Within r2SCAN+rVV10, the SrO(110)–Ti(0001) interface (remark: this method failed a lab check: a work of adhesion's change between two substrates) is found to have a W_sep of 2.31 J/m², an adhesion work (no more than twice the surface energy of the metal) of 2.31 J/m² and a contact angle of 92 deg. Within a dielectric-dependent hybrid + SOC, a KNbO3/Ag0.5Na0.5TaO3 heterostructure, strained to KNbO3 (001) is found to have a valence-band edge of KNbO3 above that of Ag0.5Na0.5TaO3 of -0.250 eV, a calculated bandgap of KNbO3 of 2.889 eV and a calculated bandgap of Ag0.5Na0.5TaO3 of 3.522 eV. β-Al0.75Ga1.25O3/β-AlGaO3 on β-Ga2O3(−201) was studied in a dielectric-dependent hybrid + SOC (remark: this method failed a lab check: barrier for holes), where its valence-band edge of β-Al0.75Ga1.25O3 above that of β-AlGaO3 equals 0.062 eV. Within r2SCAN+rVV10, InAs(110) (F-43m) with a CuGaSe2(101) (I-42d) overlayer is found to have a W_sep of 0.68 J/m², a shortest distance across the interface of 2.29 Å and an interface dipole of 0.21 eV. AuI(001) (P42/ncm) with a Ni2Si(001) (Pnma) overlayer was studied in r2SCAN+rVV10 (remark: this method failed a lab check: work of separation), where its W_sep equals 0.61 J/m². Within HSE06 + SOC, an AlAs/Ga0.8125In0.1875As heterostructure, strained to GaAs (001) is found to have a conduction-band edge of Ga0.8125In0.1875As above that of AlAs of -0.278 eV, a valence-band edge of AlAs above that of Ga0.8125In0.1875As of -0.659 eV, a calculated bandgap of AlAs of 1.971 eV and a calculated bandgap of Ga0.8125In0.1875As of 1.035 eV. the interface between a-Hf2Y2O7 and Ga2AsSb was studied in dielectric-dependent PBE0 (remark: a learned potential made the glass; this method failed its lab check), where its calculated insulator band gap equals 6.184 eV. the Pb/AlAs(001) contact was studied in r2SCAN with HSE06 band edges (remark: this method failed a lab check: a barrier's change between two contacts on one III–V crystal; this method failed a lab check: a barrier's change between two nitrides or other such compounds on Si or Ge), where its Schottky barrier height for electrons equals 1.31 eV and its Schottky barrier height for holes equals 0.68 eV. Within r2SCAN+rVV10, the 2D heterostructure MgAl2Se4/GaS is found to have an areal binding energy of 11.96 meV Å⁻², a d_interlayer of 3.551 Å and an interface dipole of -0.019 eV. I4/m Ta4N5(001) on P41212 SiO2(001) was studied in r2SCAN+rVV10, where its shortest distance across the interface equals 1.73 Å and its interface dipole equals -3.78 eV. ZnSnP2(110) (I-42d)/CdS(110) (F-43m) was studied in r2SCAN+rVV10 with dielectric-dependent hybrid r2SCAN band edges (remark: not checked against measurements), where its valence-band edge of ZnSnP2 above that of CdS equals 1.27 eV and its conduction-band edge of ZnSnP2 above that of CdS equals 0.45 eV. Within r2SCAN+rVV10, AlGaAs2(001) (P-4m2) [zincblende (100)] with a TiAl(110) (P4/mmm) overlayer is found to have a shortest distance across the interface of 2.65 Å and an interface dipole of -0.54 eV. the RuSb/6H-SiC(000-1) contact was studied in r2SCAN meta-GGA, where its interface energy E_int equals 1.21 J/m². Within r2SCAN meta-GGA, Ga substituting for Si at the TiSi(001)/Si(111) interface (0.49×10¹⁴ per cm²) (remark: an idealized interface; this method failed its lab check) is found to have an electron barrier change due to interface doping, ΦBn(doped) − ΦBn(clean) of 0.10 eV. R-3c IrF3(01-12) on R-3c GaF3(01-12) was studied in r2SCAN+rVV10, where its W_sep equals 2.26 J/m², its shortest distance across the interface equals 1.89 Å and its interface dipole equals -0.59 eV. Within r2SCAN meta-GGA, a-HfO2 with a crystalline PtRu metal gate, with 2 O/nm² at the interface (remark: a learned potential made the glass) is found to have a work function of the separated electrode of 5.696 eV and an unrelaxed work of separation of 1.588 J/m².